Computed values

the aqueous cleavage of the W-O bond of WO2(OH)-OWO2OH (a cluster model of WO3) by HF2⁻, 1 further explicit water, etchant at 1 mol/L, a path on which the metal first binds the new group | ωB97M-V/SMD//B3LYP-D4 (remark: this method missed its lab check; the metal has fewer neighbors than in many solids, so may react far more easily than its film; the metal may hold too few waters; with so few waters the barrier may be far off; ωB97M-V's barriers on metals are below measured ones; forms with a further bridge, which can be much lower, were left out) | in vacuo electronic energy contribution to the free energy of activation at 25 °C: 8.5 kJ/mol | continuum solvation contribution to the Gibbs energy of activation at 25 °C: 39.7 kJ/mol | zero-point correction to the Gibbs free energy barrier at 25 °C: -7.7 kJ/mol | thermal correction to ΔH‡ at 25 °C (ZPE not included): -1.6 kJ/mol | entropic component of the activation free energy (−TΔS, 25 °C): -0.5 kJ/mol
rupture of the Si–N bond of Si(CH2SiH3)(OH)2-NHSiH3 (a molecular model of SiCN) in water on attack by HO2⁻ (whose O–O linkage stays intact), 3 further explicit waters, etchant at 1 mol/L, associative path | ωB97M-V/SMD//B3LYP-D4 (remark: this method missed its lab check; ωB97M-V's Si-N barriers are far below those from measured etch rates) | in vacuo electronic energy contribution to the free energy of activation at 25 °C: 68.2 kJ/mol | continuum solvation contribution to the Gibbs energy of activation at 25 °C: -16.4 kJ/mol | zero-point correction to the Gibbs free energy barrier at 25 °C: -2.8 kJ/mol | thermal correction to ΔH‡ at 25 °C (ZPE not included): -5.4 kJ/mol | entropic component of the activation free energy (−TΔS, 25 °C): 16.1 kJ/mol
reaction in water of the HF2⁻ anion with the silicon nitride model compound SiF3-NHSiH3 to break the Si–N bond, 4 further explicit waters, etchant at 1 mol/L, associative path | ωB97M-V/SMD//B3LYP-D4 (remark: this method missed its lab check; ωB97M-V's Si-N barriers are far below those from measured etch rates) | in vacuo electronic energy contribution to the free energy of activation at 25 °C: 28.6 kJ/mol | continuum solvation contribution to the Gibbs energy of activation at 25 °C: 18.7 kJ/mol | zero-point correction to the Gibbs free energy barrier at 25 °C: -13.9 kJ/mol | thermal correction to ΔH‡ at 25 °C (ZPE not included): 4.0 kJ/mol | entropic component of the activation free energy (−TΔS, 25 °C): -10.2 kJ/mol
aqueous cleavage of the In-O bond of In(OH)2(H2O)-OGa(OH)2(H2O) (a cluster model of an oxide of In, Ga, Zn or Sn, such as IGZO or ITO) by H2O2 (keeping its O-O bond), 3 further explicit waters, etchant at 1 mol/L, a path on which the metal first binds the new group | ωB97M-V/SMD//B3LYP-D4 (remark: this method missed its lab check; the metal has fewer neighbors than in many solids, so may react far more easily than its film; the metal may hold too few waters; ωB97M-V's barriers on metals are below measured ones; forms with a further bridge, which can be much lower, were left out) | in vacuo electronic energy contribution to the free energy of activation at 25 °C: 48.5 kJ/mol | continuum solvation contribution to the Gibbs energy of activation at 25 °C: -1.1 kJ/mol | zero-point correction to the Gibbs free energy barrier at 25 °C: -6.4 kJ/mol | thermal correction to ΔH‡ at 25 °C (ZPE not included): 1.6 kJ/mol | entropic component of the activation free energy (−TΔS, 25 °C): -3.4 kJ/mol
reaction in water of the OH⁻ anion with the silicon nitride model compound Si(NH2)2(OH)-NHSiH3 to break the Si–N bond, 2 further explicit waters, etchant at 1 mol/L, associative path | ωB97M-V/SMD//B3LYP-D4 (remark: this method missed its lab check; ωB97M-V's Si-N barriers are far below those from measured etch rates) | in vacuo electronic energy contribution to the free energy of activation at 25 °C: 53.1 kJ/mol | continuum solvation contribution to the Gibbs energy of activation at 25 °C: 6.1 kJ/mol | zero-point correction to the Gibbs free energy barrier at 25 °C: -4.5 kJ/mol | thermal correction to ΔH‡ at 25 °C (ZPE not included): -3.9 kJ/mol | entropic component of the activation free energy (−TΔS, 25 °C): 10.1 kJ/mol
the aqueous oxidation of the Si-Si bond of SiH2(SiH3)-SiH3 (a cluster model of silicon) by HO2⁻, 6 further explicit waters, etchant at 1 mol/L, multistep oxidation | ωB97M-V/SMD//B3LYP-D4 (remark: this method missed its lab check) | in vacuo electronic energy contribution to the free energy of activation at 25 °C: -51.4 kJ/mol | continuum solvation contribution to the Gibbs energy of activation at 25 °C: 55.0 kJ/mol | zero-point correction to the Gibbs free energy barrier at 25 °C: 5.6 kJ/mol | thermal correction to ΔH‡ at 25 °C (ZPE not included): 2.9 kJ/mol | entropic component of the activation free energy (−TΔS, 25 °C): 46.0 kJ/mol
the aqueous cleavage of the Ge-O bond of Ge(GeH3)(OH)2-OGeH3 (a cluster model of germanium's native oxide) by acid hydrolysis with H3O⁺, 3 further explicit waters, etchant at 1 mol/L, associative path | ωB97M-V/SMD//B3LYP-D4 (remark: this method missed its lab check; probably too high, as the hydronium must stay beside the bond) | in vacuo electronic energy contribution to the free energy of activation at 25 °C: -89.7 kJ/mol | continuum solvation contribution to the Gibbs energy of activation at 25 °C: 64.5 kJ/mol | zero-point correction to the Gibbs free energy barrier at 25 °C: 5.6 kJ/mol | thermal correction to ΔH‡ at 25 °C (ZPE not included): -5.1 kJ/mol | entropic component of the activation free energy (−TΔS, 25 °C): 66.4 kJ/mol
reaction in water of the HF2⁻ anion with the silicon nitride model compound SiF3-N(SiH3)2 to break the Si–N bond, 2 further explicit waters, etchant at 1 mol/L, associative path | ωB97M-V/SMD//B3LYP-D4 (remark: this method missed its lab check; ωB97M-V's Si-N barriers are far below those from measured etch rates) | in vacuo electronic energy contribution to the free energy of activation at 25 °C: 190.3 kJ/mol | continuum solvation contribution to the Gibbs energy of activation at 25 °C: -163.9 kJ/mol | zero-point correction to the Gibbs free energy barrier at 25 °C: 0.9 kJ/mol | thermal correction to ΔH‡ at 25 °C (ZPE not included): -4.9 kJ/mol | entropic component of the activation free energy (−TΔS, 25 °C): 14.9 kJ/mol
Ge–Ge bond oxidation in GeH2(GeH3)-GeH3 (a germanium cluster model) by H2O2 in aqueous solution, 2 further explicit waters, etchant at 1 mol/L, one-step oxidation | ωB97M-V/SMD//B3LYP-D4 (remark: this method missed its lab check; ωB97M-V's barriers for Ge and SiGe are far above those from measured etch rates) | in vacuo electronic energy contribution to the free energy of activation at 25 °C: 155.8 kJ/mol | continuum solvation contribution to the Gibbs energy of activation at 25 °C: -31.1 kJ/mol | zero-point correction to the Gibbs free energy barrier at 25 °C: -3.4 kJ/mol | thermal correction to ΔH‡ at 25 °C (ZPE not included): 3.5 kJ/mol | entropic component of the activation free energy (−TΔS, 25 °C): 42.6 kJ/mol
HF2⁻ attack on a Si(OH)2F-OSi(OH)3 cluster representing SiO2 with Si–O bond rupture in aqueous medium, no further explicit waters, etchant at 1 mol/L, associative path | ωB97M-V/SMD//B3LYP-D4 (remark: this method missed its lab check; with so few waters the barrier may be far off) | in vacuo electronic energy contribution to the free energy of activation at 25 °C: 58.8 kJ/mol | continuum solvation contribution to the Gibbs energy of activation at 25 °C: -10.4 kJ/mol | zero-point correction to the Gibbs free energy barrier at 25 °C: -9.0 kJ/mol | thermal correction to ΔH‡ at 25 °C (ZPE not included): -0.2 kJ/mol | entropic component of the activation free energy (−TΔS, 25 °C): -1.4 kJ/mol
aqueous oxidation of the SiH2-Si back bond at an edge site of an H-capped Si10 cluster modelling silicon (100), by H2O2 with F⁻, 3 further explicit waters, etchant at 1 mol/L, its parts already together, multistep oxidation | ωB97M-V/SMD//B3LYP-D4 (remark: this method missed its lab check) | in vacuo electronic energy contribution to the free energy of activation at 25 °C: -47.4 kJ/mol | continuum solvation contribution to the Gibbs energy of activation at 25 °C: 95.8 kJ/mol | zero-point correction to the Gibbs free energy barrier at 25 °C: -4.9 kJ/mol | thermal correction to ΔH‡ at 25 °C (ZPE not included): 1.5 kJ/mol | entropic component of the activation free energy (−TΔS, 25 °C): 52.9 kJ/mol
the aqueous cleavage of the Zr-O bond of ZrF3-OSi(OH)3 (a cluster model of a silicate of Zr) by water, 3 further explicit waters, in pure water, hydrolysis | ωB97M-V/SMD//B3LYP-D4 (remark: this method missed its lab check; the metal has fewer neighbors than in many solids, so may react far more easily than its film; the metal may hold too few waters; ωB97M-V's barriers on metals are below measured ones; forms with a further bridge, which can be much lower, were left out) | in vacuo electronic energy contribution to the free energy of activation at 25 °C: 71.4 kJ/mol | continuum solvation contribution to the Gibbs energy of activation at 25 °C: -20.7 kJ/mol | zero-point correction to the Gibbs free energy barrier at 25 °C: -1.2 kJ/mol | thermal correction to ΔH‡ at 25 °C (ZPE not included): -2.3 kJ/mol | entropic component of the activation free energy (−TΔS, 25 °C): 5.7 kJ/mol